Simulation summary

Q: What does r2SCAN meta-GGA give for Se_O in paratellurite (tellurium dioxide)?
A: The Bader charge of the Se atom in charge state +4 is 1.16 e, the Bader charge of the Se atom in charge state +2 is 0.22 e, the Bader charge of the Se atom in charge state 0 is -0.53 e and the Bader charge of the Se atom in charge state -2 is -0.56 e.